We ran r2SCAN+rVV10 on a surface Ti atom (bonded to 5 N, and to O of the adsorbate; 0.1 Å below the adsorbate-free surface's top heavy atom) beside intact adsorbed EtCOOH on pristine TiN(100) (at a coverage of 0.86/nm²) (remark: at best metastable, as a reacted form is lower) and found that its smallest bonded Ti–N distance is 2.09 angstrom, its longest Ti–N bond length is 2.17 angstrom and its Ti–O bond length to the adsorbate is 2.17 angstrom.